r²SCAN molecular dynamics predicts that the recoil ejection of F from the surface of AlN(10-10), with one F on each top Al and one H on each top N (kick along the outward normal to the F atom, which has 1 F-Al bond to the surface and is outermost, 0.93 nm² cell at 0 K, one trajectory after a recoil of 7.99 eV) has a restoring force on the fluorine atom at t = 6.2 fs of 4.05 eV/Å, a restoring force on the fluorine atom at t = 13.44 fs of 3.50 eV/Å, a restoring force on the fluorine atom at t = 20.64 fs of 2.68 eV/Å, a restoring force on the fluorine atom at t = 31.14 fs of 1.62 eV/Å, a restoring force on the fluorine atom at t = 44.64 fs of 0.84 eV/Å and a restoring force on the fluorine atom at t = 59.64 fs of 0.43 eV/Å.
PBE0-D3(BJ)//ωB97X-D3(BJ) gives the protolysis reaction RhCl3(g) + CH3CH(CH3)OH(g) → Rh(CH3CH(CH3)O)Cl2(g) + HCl(g) (remark: the same calculation in ωB97M-V missed its lab check on transition metals' reaction enthalpies; a ground state's spin is unsure) a ΔH_rxn at 298 K of 4.3 kJ mol⁻¹.
ωB97M-V/C-PCM//B3LYP-D4 gives W–N bond cleavage in WO2(OH)-NHWO2OH (a cluster model of an oxidized tungsten nitride surface) by HF in aqueous solution (pathway with the entering group first bound to the metal, at 1 M etchant with 3 more explicit waters) (remark: this method missed its lab check; the metal has fewer neighbors than in many solids, so may react far more easily than its film; the metal may hold too few waters; ωB97M-V's barriers on metals are below measured ones; forms with a further bridge, which can be much lower, were left out) an activation free energy at 25 °C (largest rise from the reactants or any earlier minimum) of 0.0 kJ mol⁻¹ and a log10(k_Eyring/s⁻¹) per bond at 25 °C with 1 mol/L etchant of 12.8.
HSE06 ΔSCF on r²SCAN+rVV10 geometries predicts that a C atom (bonded to 3 H and C; one of 2 alike) of intact adsorbed ZnEt2 on bare amorphous Al2O3 (coverage 0.90 per nm²) (remark: not checked against measurements; one small patch, and a learned potential made the glass; at best metastable, as a reacted form is lower; a bond of the surface opens) has a ΔBE(C 1s) relative to the C bonded to 3 H and C in gaseous diethylzinc of -0.66 eV.
DFT-PBEsol predicts that a single H adatom on Rh(110) has a shortest distance to an Rh atom at the transition state of the lowest-barrier hop of 1.79 Å, a height above the topmost atom of the clean surface at the saddle point of the lowest-barrier hop of 0.44 Å, an atoms-in-molecules (AIM) charge at the saddle point of the minimum-barrier hop of -0.10 e and a magnitude of the adatom's Hirshfeld spin moment at the transition state of the lowest-barrier hop of 0.00 μB.
binary-encounter-Bethe (BEB) theory on G0W0 levels//ωB97X-D3(BJ) gives gaseous iPrOH (name: isopropanol) (remark: not checked against measurements) an electron-impact total ionization cross section (TICS) at 100 eV of 10.5 Å², an electron-impact total ionization cross section (TICS) at 200 eV of 8.46 Å², an electron-impact total ionization cross section (TICS) at 500 eV of 5.03 Å² and an electron-impact total ionization cross section (TICS) at 1000 eV of 3.06 Å².
ωB97M-V//ωB97X-D3(BJ) predicts that the gas-phase ligand exchange Co(acac)2 + Si2H6 → CoH(acac) + CH3C(O)CHC(CH3)OSiH2SiH3 (acac: acetylacetonate) (remark: not checked against measurements; the saddle lies below the separated products) has a 298 K activation enthalpy along the spin-quartet route from the free reactants of 73.9 kJ mol⁻¹.
r²SCAN+rVV10//rev-vdW-DF2 predicts that the reaction Zr(CH2)* → Zr* + CH2* on Al-terminated D023-ZrAl3(110) (remark: the same calculation in rev-vdW-DF2 missed its lab check) has a reaction barrier measured from the adsorbed reactant of 0.89 eV.